hexagonal La$_2$O$_3$, Cl dopant on an O site (Cl$_{\mathrm{O}}$), Wyckoff 1a site, coordinated by 6 La and 6 O, mean neighbour distance 2.94 Å by DD-RSH-CAM (remark: this charge state isn't settled) => nearest-neighbour distance d$_{NN}$ of Cl (neighbour: La), charge -1 2.90 Å, off-centre displacement of the Cl atom at charge -1 0.00 Å